Computed values

At the r2SCAN level, CaBiSbO4 (C2/m) (2 + 2 superlattice) (remark: doubtful) shows a harmonic average of the effective mass of holes over crystal directions of 2.845 mₑ.
According to GLLB-SC, zinc blende GeC has a harmonic average of the effective mass of holes over crystal directions of 0.342 mₑ.
At the PBEsol level, NaAgCu2Zr2S6 (Amm2) (1 + 1 superlattice) (remark: doubtful) shows a harmonic average of the effective mass of holes over crystal directions of 0.549 mₑ.
At the HSEsol level, BaCsSb (P6$_3$/mmc, no. 194) shows a harmonic average of the effective mass of holes over crystal directions of 0.166 mₑ, a Hill-averaged shear modulus G$_H$ of 17.08 GPa, a modulus of elasticity (Hill average) of 41.51 GPa, an elastic tensor component C$_{11}$ of 48.77 GPa, an elastic tensor component C$_{12}$ of 18.65 GPa and an elastic tensor component C$_{13}$ of 11.46 GPa.
According to r2SCAN, Rb2ZrI6 (Fm-3m) (remark: doubtful) has a harmonic average of the effective mass of holes over crystal directions of 0.895 mₑ.
At the PBEsol level, InAlK$_2$Sb$_2$ (Cm, no. 8) (1:1 superlattice) shows a harmonic average of the effective mass of holes over crystal directions of 0.453 mₑ.
At the r2SCAN level, Cs2CeI5Br (Cm) (remark: doubtful) shows a harmonic average of the effective mass of holes over crystal directions of 1.171 mₑ.
According to r2SCAN, Sn$_2$In$_2$SrBaH$_2$ (Pm, no. 6) (1:1 superlattice) has a harmonic average of the effective mass of holes over crystal directions of 0.091 mₑ.
At the r2SCAN level, O1-NiO$_2$ (remark: doubtful) shows a harmonic average of the effective mass of holes over crystal directions of 3.354 mₑ.
At the TASK level, Ba$_2$CPNIBr (Cm, no. 8) (1:1 superlattice) shows a harmonic average of the effective mass of holes over crystal directions of 2.086 mₑ and an optical transition energy (median) of 8.552 eV.
At the PBEsol level, ZnCd5SeSTe4 (P3m1) (2 + 2 superlattice) (remark: doubtful: the gap is so narrow that the bands may be inverted) shows a harmonic average of the effective mass of holes over crystal directions of 0.225 mₑ.
According to HSE06, Cd$_2$Ag$_2$RbCsSe$_4$ (P$\bar{4}$m2, no. 115) (1:1 superlattice) has a harmonic average of the effective mass of holes over crystal directions of 1.102 mₑ.
According to r2SCAN+D3(BJ), LuScH2Br4 (P-3m1, No. 164) (SL with (m, n) = (2, 2)) has a harmonic average of the effective mass of holes over crystal directions of 2.458 mₑ.
According to PBEsol, NbBiO$_4$ (P2/c, no. 13) has a harmonic average of the effective mass of holes over crystal directions of 0.887 mₑ.
At the PBEsol level, AuKRbP (Ama2, no. 40) (remark: doubtful: two programs disagree under PBEsol) shows a harmonic average of the effective mass of holes over crystal directions of 1.626 mₑ.
At the PBEsol level, ZrTiGe2O8 (P2/c) (2 + 2 superlattice) shows a harmonic average of the effective mass of holes over crystal directions of 1.677 mₑ.
At the r2SCAN level, Ca$_4$SrBaSeTe$_5$ (C2/m, no. 12) (2:2 superlattice) shows a harmonic average of the effective mass of holes over crystal directions of 0.391 mₑ.
At the r2SCAN level, Au$_4$K$_2$AsP (I$\bar{4}$, no. 82) (1:1 superlattice) shows a harmonic average of the effective mass of holes over crystal directions of 0.297 mₑ.
At the r2SCAN level, SnMgN$_2$ (Cm, no. 8) (remark: doubtful) shows a harmonic average of the effective mass of holes over crystal directions of 0.572 mₑ.
At the revTPSS level, LaCl2I (P21/m) (remark: doubtful) shows a harmonic average of the effective mass of holes over crystal directions of 1.641 mₑ.
At the HSE06 level, MgSr$_2$H$_6$ (P$\bar{3}$m1, no. 164) (remark: doubtful) shows a harmonic average of the effective mass of holes over crystal directions of 0.846 mₑ.
At the r2SCAN level, ZrHfO$_4$ (Pm, no. 6) (3:3 superlattice) (remark: doubtful) shows a harmonic average of the effective mass of holes over crystal directions of 2.910 mₑ.
At the PBEsol level, InSc$_3$Se$_3$S$_3$ (R3, no. 146) (1:1 superlattice) shows a harmonic average of the effective mass of holes over crystal directions of 0.473 mₑ.
According to PBEsol, GaAlSc$_2$N$_4$ (Pm, no. 6) (1:1 superlattice) (remark: doubtful) has a harmonic average of the effective mass of holes over crystal directions of 1.424 mₑ.
At the PBEsol level, Li2Lu2Pd2SiGe (R3m) (2 + 2 superlattice) shows a harmonic average of the effective mass of holes over crystal directions of 0.243 mₑ.
At the r2SCAN level, ScSbIn$_2$O$_6$ (R3, no. 146) (1:1 superlattice) shows a harmonic average of the effective mass of holes over crystal directions of 2.672 mₑ.
At the PBEsol level, CaLiCl$_3$ (R3c, no. 161) shows a harmonic average of the effective mass of holes over crystal directions of 1.279 mₑ.
According to GLLB-SC, Ti2Ru3BiSb (R3m) (1 + 1 superlattice) has a harmonic average of the effective mass of holes over crystal directions of 0.570 mₑ.
At the HSE06 level, Mg2SeS (Pmc21) (1 + 1 superlattice) shows a harmonic average of the effective mass of holes over crystal directions of 0.700 mₑ.
According to PBEsol, CaSrO$_2$ (R$\bar{3}$m, no. 166) (1:1 superlattice) has a harmonic average of the effective mass of holes over crystal directions of 0.809 mₑ, a Hill-averaged shear modulus G$_H$ of 66.86 GPa, a modulus of elasticity (Hill average) of 164.9 GPa, a Poisson's ratio (Voigt–Reuss–Hill average) of 0.233, a longitudinal wave velocity of the polycrystalline aggregate of 6.644 km/s and an aggregate shear-wave velocity V$_S$ of 3.920 km/s.
According to PBEsol, ZnMgSbN$_3$ (Cm, no. 8) (2:2 superlattice) has a harmonic average of the effective mass of holes over crystal directions of 0.368 mₑ.
At the r2SCAN level, Zn$_2$Mg$_2$SSe$_3$ (Fmm2, no. 42) (1:1 superlattice) shows a harmonic average of the effective mass of holes over crystal directions of 0.446 mₑ.